Simulation summary

When O on N's site next to Zr on Al's site in wurtzite AlN in P63mc (charge -1, spin 1/2, about Cs symmetry) is calculated with HSE, the sum of Al atomic spin populations is 0.26 electrons, the sum of N atomic spin populations is 0.23 electrons, the sum of O atomic spin populations is 0.01 electrons and the sum of Zr atomic spin populations is 0.51 electrons.
We ran HSE on Pt on Al's site in alpha-Al2O3 in R-3c (charge -1, spin 1, about C3 symmetry) and found that its sum of Al atomic spin populations is 0.00 electrons, its sum of O atomic spin populations is 0.63 electrons and its sum of Pt atomic spin populations is 1.37 electrons.